Compound, Symmetry, System, Functional, ⁸⁷Sr quadrupolar coupling constant CQ [MHz], net unpaired spin inside the atomic Voronoi polyhedron [electrons]
HfZrO4, Pc, "Sr–N defect pair (Sr_{Hf}–N_{O}), polar orthorhombic phase, Hf and Zr in alternate (001) planes, charge +2, spin 1/2, on the O site with 2 Hf and 1 Zr at a mean 2.11 Å, about C1 symmetry, nucleus: Sr with 7 O at 2.26 to 2.79 Å and 1 N at 2.53 Å, part of the defect, 2.53 Å from the atom with the most spin", PBEsol on HSE06 geometries, 75.0, 0.005
monoclinic HfO2, P21/c, "Zr–Sr defect pair (Zr_{Hf}–Sr_{Hf}), charge -1, spin 1/2, about C1 symmetry, nucleus: Sr with 7 O at 2.28 to 2.48 Å, part of the defect, 2.37 Å from the atom with the most spin", PBEsol on HSE06 geometries, 73.9, 0.018